DFT results

With DFT (r2SCAN), we obtain for Fe migration by the interstitial mechanism in NbN (P-6m2) (remark: not checked against measurements) a migration barrier (in all three dimensions) of 3.19 eV and a solution energy at the highest saddle (against bulk Fe) of 9.94 eV. With optB86b-vdW on r2SCAN geometries, we obtain for In diffusing by the vacancy mechanism in TaN (tantalum(III) nitride) (P-6m2) (on the N sublattice, in a pair with one N vacancy) (remark: not checked against measurements; a structure wasn't relaxed in its final electronic state; activation energies built on it missed their lab check) a migration barrier (within the (001) plane) of 3.89 eV, a upper bound on the migration barrier (in all three dimensions) of 4.78 eV and a top of the highest hop in which the guest moves (above the lowest guest-vacancy pair) of 2.42 eV. With RPBE on r2SCAN geometries, we obtain for Bi migration by the vacancy mechanism in MoSi2 (I4/mmm) (on Si's site, paired with a vacancy of Si) (remark: not checked against measurements; activation energies built on it missed their lab check) a migration barrier (within the (001) plane) of 0.98 eV, a upper bound on the migration barrier (in all three dimensions) of 1.89 eV and a top of the highest hop in which the guest moves (above the lowest guest-vacancy pair) of 0.36 eV. With hybrid DFT (HSE06), we obtain for diffusion of interstitial Co in θ-aluminum(III) oxide (path: the lowest for long-range travel along one line, charge 0) (remark: not checked against measurements) a migration barrier of 0.03 eV. Calculations on Cd migration by the vacancy mechanism in RhAl (Pm-3m) (on Rh's site, paired with a vacancy of Rh) with optB86b-vdW on r2SCAN geometries (remark: not checked against measurements; an upper bound; activation energies built on it missed their lab check) yield a migration barrier (in all three dimensions) of 3.30 eV and a top of the highest hop in which the guest moves (above the lowest guest-vacancy pair) of 1.28 eV. Calculations on diffusion of interstitial La in WN (tungsten mononitride) (Pm-3m) with DFT (r2SCAN) (remark: not checked against measurements; a lower resting form isn't counted; a structure wasn't relaxed in its final electronic state; a lower path may be missing) yield a migration barrier (in all three dimensions) of 5.78 eV and a solution energy at the highest saddle (against bulk La) of 9.50 eV. Calculations on Si diffusing by the vacancy mechanism in NbC (columbium carbide) (Fm-3m) (on the C sublattice, in a pair with one C vacancy) with DFT (r2SCAN) (remark: not checked against measurements; activation energies built on it missed their lab check) yield a migration barrier (in all three dimensions) of 2.38 eV and a top of the highest hop in which the guest moves (above the lowest guest-vacancy pair) of 2.38 eV. With DFT (r2SCAN), we obtain for diffusion of the Co vacancy along the Σ11 (113)[1-10] symmetric tilt grain boundary in fluorite CoSi2 (remark: not checked against measurements; may depend on the cell's width) a migration barrier (along [33-2]) of 3.45 eV, a migration barrier in the easiest direction minus the bulk's of -0.57 eV and a migration barrier in the easiest direction minus the bulk's, plus the segregation energy of -2.31 eV. With DFT (r2SCAN), we obtain for Be diffusing by the vacancy mechanism in Ru2Al3 (I4/mmm) (on the Ru sublattice, in a pair with one Ru vacancy) (remark: not checked against measurements; activation energies built on it missed their lab check) a migration barrier (within the (001) plane) of 3.30 eV, a upper bound on the migration barrier (in all three dimensions) of 5.63 eV and a top of the highest hop in which the guest moves (above the lowest guest-vacancy pair) of 3.30 eV. Calculations on Ca diffusing by the vacancy mechanism in ZrB2 (zirconium boride) (P6/mmm) (on the Zr sublattice, in a pair with one Zr vacancy) with DFT (r2SCAN) (remark: not checked against measurements; activation energies built on it missed their lab check) yield a migration barrier (within the (001) plane) of 5.64 eV, a upper bound on the migration barrier (in all three dimensions) of 8.23 eV and a top of the highest hop in which the guest moves (above the lowest guest-vacancy pair) of 3.51 eV. Calculations on Ni migration by the vacancy mechanism in Os (P63/mmc) (on Os's site, paired with a vacancy of Os) with PBEsol on r2SCAN geometries (remark: not checked against measurements) yield a migration barrier (within the (001) plane) of 2.86 eV, a upper bound on the migration barrier (in all three dimensions) of 2.98 eV, a top of the highest hop in which the guest moves (above the lowest guest-vacancy pair) of 1.92 eV and a solute-vacancy binding energy (positive if they attract) of 0.22 eV. With DFT (r2SCAN), we obtain for diffusion of the interstitial B along the coincidence interface of tetragonal MoSi2(110) with Si-terminated 3C-SiC(111) (lattices matched 4:9 by surface cells, in-plane rotation 0.1°, SiC lattice strained to fit by -2% and -2.3%) (remark: this method missed its lab check; an idealized interface) a migration barrier (along [-111]) of 1.93 eV, a migration barrier (in the plane, perpendicular to [-111]) of 2.03 eV, a migration barrier in the easiest direction minus the bulk's of -0.22 eV and a migration barrier in the easiest direction minus the bulk's, plus the segregation energy of -1.73 eV. With DFT (PBEsol), we obtain for diffusion of the pair of substitutional Cl and a vacancy on Cu sites along the Σ5 (310)[001] symmetric tilt grain boundary in θ-CuAl2 (remark: not checked against measurements; a lower path may exist) a migration barrier (along [001]) of 1.54 eV. Calculations on Sc migration by the vacancy mechanism in zinc-blende GaP (F-43m) (path: the lowest for long-range travel, on Ga's site, paired with a vacancy of Ga, charge -3) with DFT (r2SCAN) (remark: not checked against measurements) yield a migration barrier of 2.13 eV. With optB86b-vdW on r2SCAN geometries, we obtain for Ir diffusing by the vacancy mechanism in TiSi2 (titanium disilicide) (Fddd) (replacing titanium, with a titanium-site vacancy as its partner, axes labelled in order of increasing length a, b, c) (remark: not checked against measurements; an upper bound; activation energies built on it missed their lab check) a migration barrier (along [1-10]) of 3.93 eV, a upper bound on the migration barrier (in all three dimensions) of 4.21 eV and a top of the highest hop in which the guest moves (above the lowest guest-vacancy pair) of 3.89 eV. Calculations on C migration by the interstitial mechanism in cubic Sc2O3 (Ia-3) (path: the lowest for long-range travel, charge -2) with hybrid DFT (HSE06) (remark: not checked against measurements) yield a migration barrier of 2.06 eV. With DFT (r2SCAN), we obtain for diffusion of interstitial Au in MoC (molybdenum monocarbide) (P-6m2) (remark: not checked against measurements) a migration barrier (within the (001) plane) of 2.48 eV, a upper bound on the migration barrier (in all three dimensions) of 3.51 eV, a solution energy at the highest saddle (against bulk Au) of 13.93 eV, an energy of the true interstitial above the lowest form, where it takes a host atom's site of 1.86 eV and a migration barrier as a true interstitial, never resting on a host atom's site of 4.06 eV. Calculations on Cu diffusing by the vacancy mechanism in NbSi2 (niobium disilicide) (P6_222) (on the Si sublattice, in a pair with one Si vacancy) with DFT (r2SCAN) (remark: not checked against measurements; activation energies built on it missed their lab check) yield a migration barrier (along [001]) of 0.78 eV, a upper bound on the migration barrier (in all three dimensions) of 1.02 eV and a top of the highest hop in which the guest moves (above the lowest guest-vacancy pair) of 0.78 eV. Calculations on Ta diffusing by the vacancy mechanism in RuTi (Pm-3m) (on the Ti sublattice, in a pair with one Ti vacancy) with RPBE on r2SCAN geometries (remark: not checked against measurements; activation energies built on it missed their lab check) yield a migration barrier (in all three dimensions) of 3.19 eV and a top of the highest hop in which the guest moves (above the lowest guest-vacancy pair) of 3.19 eV. With RPBE, we obtain for diffusion of the interstitial B in bulk fluorite NiSi2 (remark: not checked against measurements; some host atoms leave their sites in the lowest form) a migration barrier of 0.18 eV. With DFT (PBEsol), we obtain for migration of the Sc_Ca–Va_Ca pair in CaF2 (calcium difluoride) (Fm-3m) (path: the lowest for long-range travel, charge -1) (remark: not checked against measurements) a migration barrier of 2.02 eV, a migration volume (positive if pressure raises the barrier) of 21.1 Å³, a slope of the migration barrier with tensile biaxial strain in the (001) plane (minimum over orientations) of -193 meV/%, a slope of the migration barrier with tensile biaxial strain in the (001) plane (maximum over orientations) of -118 meV/%, a slope of the migration barrier with tensile strain under uniaxial stress along [110] (minimum over orientations) of -80 meV/% and a slope of the migration barrier with tensile strain under uniaxial stress along [110] (maximum over orientations) of 19 meV/%. With PBEsol on r2SCAN geometries, we obtain for diffusion of interstitial Be in Ta2C (ditantalum carbide) (P-3m1) (remark: not checked against measurements) a migration barrier (within the (001) plane) of 3.33 eV, a upper bound on the migration barrier (in all three dimensions) of 4.49 eV and a solution energy at the highest saddle (against bulk Be) of 4.95 eV. With DFT (r2SCAN), we obtain for diffusion of the pair of substitutional P and a vacancy on Si sites along the (112)[1-10] symmetric tilt grain boundary in C11b WSi2 (remark: not checked against measurements) a migration barrier (along [1-10]) of 2.24 eV, a migration barrier (along [11-1]) of 2.67 eV, a migration barrier in the easiest direction minus the bulk's of 1.27 eV and a migration barrier in the easiest direction minus the bulk's, plus the segregation energy of -0.62 eV. With PBEsol on r2SCAN geometries, we obtain for Ag migration by the vacancy mechanism in HfB2 (P6/mmm) (on Hf's site, paired with a vacancy of Hf) (remark: not checked against measurements; activation energies built on it missed their lab check) a migration barrier (within the (001) plane) of 5.19 eV, a upper bound on the migration barrier (in all three dimensions) of 9.19 eV and a top of the highest hop in which the guest moves (above the lowest guest-vacancy pair) of 0.70 eV.